First-principles data

Crystal; Case; Theory; Remark; Quadrupole coupling C_Q of ⁶⁷Zn [MHz]
InGaZnO4 (amorphous, quench rate = 3 K/ps); "Zn atom (bonded to 4 O; 3.04 Å from the defect) at interstitial H (charge -1; as H on metal; nearest metals In at 1.9 Å, In at 2.0 Å, Ga at 2.7 Å, Ga at 2.8 Å and Zn at 3.0 Å)"; HSE06 on r²SCAN geometries; "such values missed their lab check; a learned potential made the glass; usually not the lowest form at this charge"; -19.7